First-principles data

At the r²SCAN+rVV10//rev-vdW-DF2 level, the reaction Al(CH3CH(CH2)CH3)2* → Al(CH3CH(CH2)CH3)* + CH3CH(CH2)CH3* on Al-terminated Al3Ta(110) (remark: this method puts whole depositions too far uphill) shows a reaction energy (each species adsorbed separately) of 0.28 eV.

At the rev-vdW-DF2//r²SCAN+rVV10 level, the reaction AsH3(g) → AsH2* + H* (dissociative adsorption) at the two atoms of one dimer (bare Si and bare Si) on clean Si(001)-2×1, strained by −3.0% in its plane (2.22 nm² cell) (remark: not checked against measurements) shows an adsorption energy before reaction (negative if bound) of -0.85 eV and a reaction energy (from the separated reactants to the product) of -2.22 eV.

According to B2GP-PLYP-D3(BJ)//ωB97X-D3(BJ), gaseous Si(iBu)F2 (name: difluoro(isobutyl)silicon) (remark: not checked against measurements) has a vertical ionization energy of 8.45 eV, an adiabatic ionization energy of 7.06 eV, a vertical electron affinity of 0.85 eV and an anion vertical detachment energy of 2.17 eV.

According to harmonic transition-state theory on RPBE//rev-vdW-DF2, the elementary step CH₃* + * → CH₂* + H* on Co(0001) has a log10 of the forward rate constant in s⁻¹ (200 °C) of 6.5, a log10 of the forward rate constant in s⁻¹ (300 °C) of 7.7, a log10 of the forward rate constant in s⁻¹ (400 °C) of 8.6 and a log10 of the backward rate constant in s⁻¹ (300 °C, per site at unit coverages) of 8.7.

At the HSE06-D3(BJ)//r²SCAN+rVV10 level, the reaction Zr* + 4 F* → Zr vacancy + ZrF4(g) at a top Zr atom (originally bonded to 6 F) on ZrF₄(100) in the β phase (1.54 nm² cell) (remark: not checked against measurements) shows a desorption energy of the etch product of 3.10 eV.

At the transition-state theory on rev-vdW-DF2//r²SCAN+rVV10 level, the reaction AcOH → OAc* + H* (by O-H scission; AcOH = acetic acid) on bare Ru(0001) (1.01 nm² cell, gas at 10 Pa) (remark: this method missed its lab check on sticking probabilities; assumes that the H is carried off; with estimated vibrations) shows a log10 of the net rate per site in s⁻¹, ignoring competing reactions (150 °C) of 4.5, a log10 of the net rate per site in s⁻¹, ignoring competing reactions (250 °C) of 4.5, a log10 of the net rate per site in s⁻¹, ignoring competing reactions (350 °C) of 4.4 and a log10 of the net rate per site in s⁻¹, ignoring competing reactions (450 °C) of 4.3.

According to DFT-LDA, wurtzite Al₀.₆₇Sc₀.₃₃N doped with 16.7% Y on the cation sites ((0001) film at +3% biaxial strain, one quasi-random Al24Sc16Y8N48 cell, single domain) (remark: not checked against measurements) has a piezoelectric constant e33 of 4.37 C/m², a piezoelectric constant e31 of -1.15 C/m², a piezoelectric constant e15 of -0.09 C/m² and a piezoelectric constant e31,f of a clamped film of -5.43 C/m².

According to ωB97M-V//ωB97X-D3(BJ), gaseous La(SMe)3 (name: tris(methanethiolato)lanthanum) (remark: not checked against measurements) has a vertical ionization energy of 8.65 eV, an adiabatic ionization energy of 7.73 eV, a vertical electron affinity of 0.75 eV, an adiabatic electron affinity of 0.86 eV and an anion vertical detachment energy of 0.92 eV.

At the r²SCAN+rVV10 level, the band of the antisymmetric deformation of CH3 bonded to N (12 modes per cell) at the reacting site after the step N-H* + Hf(NMe2)4 → N-Hf(NMe2)3* + HNMe2 on β-Si₃N₄(0001) surface terminated with 6.0 NH₂ and 6.0 NH per nm² (1.5 nm² cell) (remark: not checked against measurements; the product may have lower forms) shows an infrared intensity (per cell, field normal to the surface) of 24 km/mol.

According to PW6B95-D3(BJ)//ωB97X-D3(BJ), the product complex of the gas-phase silylation Ru(Me-amd)2(CO)2 + SiH4 → Ru(Me-amd)(SiH3)(CO)2 + HMe-amd (singlet; HMe-amd: N,N'-dimethylacetamidine, Me-amd: N,N'-dimethylacetamidinate) (remark: not checked against measurements) has an enthalpy at 298 K relative to the separated reactants of -89.9 kJ/mol.

According to r²SCAN+rVV10//rev-vdW-DF2, atomic Co adsorbed on Co/Si-terminated CoSi(100) precovered with 12.8 Si per nm² (1.56 nm² cell) (remark: the same calculation in rev-vdW-DF2 missed its lab check on clean surfaces; the surface itself rearranges; the layer rearranges into a higher form than its reference, and a lower one may exist; the energy of spin polarization is rev-vdW-DF2's; the slab's lower magnetic state isn't used; the clean surface's cell may differ in width) has a change in adsorption energy from the clean surface (positive if weaker) of -1.49 eV.

At the r2SCAN meta-GGA level, an O atom (bonded to 1 In, 1 Ga and 1 Zn; 3.42 Å from the defect) at an O vacancy holding one H (charge +1; as H on metal; the missing O was bonded to 2 In, 1 Ga and 1 Zn; nearest metals Ga at 2.0 Å, In at 2.0 Å, In at 2.5 Å, Zn at 2.8 Å and Zn at 3.5 Å) in InGaZnO₄ in a low-density amorphous state at 4.75 g/cm³ (remark: such values missed their lab check; a learned potential made the glass) shows a quadrupole coupling C_Q of ¹⁷O of 5.59 MHz and a field-gradient asymmetry η of 0.14.